{"compound": "Ga4Al3NSb6", "space_group": "R3m", "method": "r2SCAN", "formation energy per atom [eV atom⁻¹]": -0.1}
{"compound": "HgGePAs", "space_group": "I212121", "method": "r2SCAN", "formation energy per atom [eV atom⁻¹]": 0.0}
{"compound": "ordered Cd0.625Hg0.375S", "space_group": "P3m1", "method": "PET-MAD-S 1.6+D3(BJ) (machine-learned potential)", "formation energy per atom [eV atom⁻¹]": -0.6}
{"compound": "SnCdNa2STe3", "space_group": "Cm", "method": "optB88-vdW", "remark": "doubtful: it includes the strain energy of another functional's geometry", "formation energy per atom [eV atom⁻¹]": -0.6}
{"compound": "WVCN", "space_group": "Pmn21", "method": "PET-OMAD-S (machine-learned potential)", "formation energy per atom [eV atom⁻¹]": -0.7}
{"compound": "La3NAs2", "space_group": "Immm", "method": "HSE06", "formation energy per atom [eV atom⁻¹]": -1.5}
{"compound": "ZrHf2C2N", "space_group": "I4mm", "method": "PET-OMAD-S (machine-learned potential)", "formation energy per atom [eV atom⁻¹]": -1.4}
{"compound": "InPdTiMg", "space_group": "F-43m", "method": "r2SCAN", "formation energy per atom [eV atom⁻¹]": -0.4}
{"compound": "InHgPdBa", "space_group": "R3m", "method": "PET-MAD-S 1.6 (machine-learned potential)", "formation energy per atom [eV atom⁻¹]": -0.5}
{"compound": "TlLaNa2I6", "space_group": "R3", "method": "vdW-DF", "formation energy per atom [eV atom⁻¹]": -1.6}
{"compound": "Ag3Ni2", "space_group": "R-3m", "method": "r2SCAN+rVV10", "formation energy per atom [eV atom⁻¹]": 0.3}
{"compound": "AgSc2F8", "space_group": "C2/m", "method": "r2SCAN", "formation energy per atom [eV atom⁻¹]": -3.4}
{"compound": "RhRuLaP2", "space_group": "I-4m2", "method": "HSE06", "formation energy per atom [eV atom⁻¹]": -1.3}
{"compound": "ordered Sn0.2Si0.3Ge0.5", "space_group": "R3m", "method": "HSE06", "remark": "doubtful: it includes the strain energy of another functional's geometry", "formation energy per atom [eV atom⁻¹]": 0.1}
{"compound": "SiSbH", "space_group": "P3m1", "method": "r2SCAN+D3(BJ)", "formation energy per atom [eV atom⁻¹]": 0.2}
{"compound": "Pb2Zn3S2Se3", "space_group": "R3m", "method": "PBEsol", "formation energy per atom [eV atom⁻¹]": -0.5}